TaPt3 (I4/mmm) was studied in HSEsol (remark: without LO-TO splitting), where its highest optical phonon frequency at Γ equals 192 cm^-1.
Within GGA-PBEsol, ordered Ga0.2Al0.8N (I-4) (remark: without LO-TO splitting) is found to have a highest optical phonon frequency at Γ of 721 cm^-1.
Within r2SCAN meta-GGA, Ag8Sn3 (C2/m) (remark: without LO-TO splitting) is found to have a highest optical phonon frequency at Γ of 135 cm^-1.
BaSrCd2 (R3m) was studied in MACE-MPA-0 (machine-learned potential) (remark: without LO-TO splitting), where its highest optical phonon frequency at Γ equals 114 cm^-1.
Within GGA-PBEsol, CaCuBi (P4/nmm) (remark: without LO-TO splitting) is found to have a highest optical phonon frequency at Γ of 179 cm^-1.
Within MACE-MPA-0 (machine-learned potential), HfNbW2Si2 (Amm2) (remark: without LO-TO splitting) is found to have a highest optical phonon frequency at Γ of 354 cm^-1.
Within GGA-PBEsol, Ag3Cu4Ru (P2/m) (remark: without LO-TO splitting) is found to have a highest optical phonon frequency at Γ of 255 cm^-1.
As3B3Ga2Sb2 (Imm2) was studied in PET-OMat-S (machine-learned potential) (remark: without LO-TO splitting), where its highest optical phonon frequency at Γ equals 580 cm^-1.
Within PET-MAD-S 1.6 (machine-learned potential), C4Nb4Ti (I4/m) (remark: without LO-TO splitting) is found to have a highest optical phonon frequency at Γ of 676 cm^-1.
Within GGA-PBEsol, ordered Cs0.5Na1.5S (P-4m2) (remark: without LO-TO splitting) is found to have a highest optical phonon frequency at Γ of 206 cm^-1.
U2Ru3Al (P63/mmc) was studied in SevenNet-0 (machine-learned potential) (remark: doubtful: it relaxed to a cell whose proportions differ from the given one's by over 8%; without LO-TO splitting), where its highest optical phonon frequency at Γ equals 339 cm^-1.
Within SevenNet-l3i5 (machine-learned potential), ordered In0.2Al0.8P0.8Sb0.2 (Imm2) (remark: without LO-TO splitting) is found to have a highest optical phonon frequency at Γ of 401 cm^-1.
Within MACE-MPA-0+D3(BJ) (machine-learned potential), As4Sn3 (P-43m) (under 2 GPa pressure) (remark: without LO-TO splitting) is found to have a highest optical phonon frequency at Γ of 215 cm^-1.
LiRhSnTi (F-43m) was studied in GGA-PBEsol (remark: without LO-TO splitting), where its highest optical phonon frequency at Γ equals 413 cm^-1.
Within SevenNet-l3i5 (machine-learned potential), Bi4In7PSb2 (R3m) (remark: without LO-TO splitting) is found to have a highest optical phonon frequency at Γ of 276 cm^-1.
Ta8CP3 (P422) was studied in SevenNet-l3i5 (machine-learned potential) (remark: without LO-TO splitting), where its highest optical phonon frequency at Γ equals 411 cm^-1.
Be4CdS2Se3 (Imm2) was studied in PET-OMAD-S (machine-learned potential) (remark: without LO-TO splitting), where its highest optical phonon frequency at Γ equals 599 cm^-1.
Ir2Ag3Cu2 (C2/m) was studied in MACE-MPA-0 (machine-learned potential) (remark: without LO-TO splitting), where its highest optical phonon frequency at Γ equals 176 cm^-1.
Within r2SCAN meta-GGA, hcp Ni (P63/mmc) (-1% biaxial strain in the (10-10) plane) (remark: without LO-TO splitting) is found to have a highest optical phonon frequency at Γ of 302 cm^-1.
Within GGA-PBEsol, PbSiO4 (F-43m) (remark: without LO-TO splitting) is found to have a highest optical phonon frequency at Γ of 1026 cm^-1.
In4GaP4As (I-4m2) was studied in GGA-PBEsol (remark: without LO-TO splitting), where its highest optical phonon frequency at Γ equals 333 cm^-1.
Fe2SnTi (P4/mmm) was studied in MACE-MPA-0 (machine-learned potential) (remark: without LO-TO splitting), where its highest optical phonon frequency at Γ equals 254 cm^-1.
ordered Ba1.5Ca0.5GeO4 (P-3m1) was studied in MACE-MPA-0 (machine-learned potential) (remark: without LO-TO splitting), where its highest optical phonon frequency at Γ equals 760 cm^-1.
AlCdHfPd (F-43m) was studied in HSE06 hybrid DFT (remark: without LO-TO splitting), where its highest optical phonon frequency at Γ equals 214 cm^-1.
GaAlPAs (P3m1) (+3% biaxial strain in the (0001) plane) was studied in GGA-PBEsol (remark: without LO-TO splitting), where its highest optical phonon frequency at Γ equals 387 cm^-1.
V5WFe4 (P4/mmm) was studied in PET-OMat-S (machine-learned potential) (remark: without LO-TO splitting), where its highest optical phonon frequency at Γ equals 325 cm^-1.
AsBiLa2 (P4/mmm) was studied in MACE-MPA-0 (machine-learned potential) (remark: without LO-TO splitting), where its highest optical phonon frequency at Γ equals 137 cm^-1.
Within MACE-MPA-0 (machine-learned potential), Fe7InN2 (P4/mmm) (remark: without LO-TO splitting) is found to have a highest optical phonon frequency at Γ of 537 cm^-1.
Within optB86b-vdW, GeCO4 (I-4) (remark: without LO-TO splitting) is found to have a highest optical phonon frequency at Γ of 968 cm^-1.
Within PBEsol+D3(BJ), Hg3PbTe4 (P-43m) (remark: without LO-TO splitting) is found to have a highest optical phonon frequency at Γ of 129 cm^-1.
C2GaNb4Pb (P-6m2) was studied in PET-MAD-S 1.6 (machine-learned potential) (remark: without LO-TO splitting), where its highest optical phonon frequency at Γ equals 576 cm^-1.
Within vdW-DF-cx, AlIrSrTi (F-43m) (remark: without LO-TO splitting) is found to have a highest optical phonon frequency at Γ of 282 cm^-1.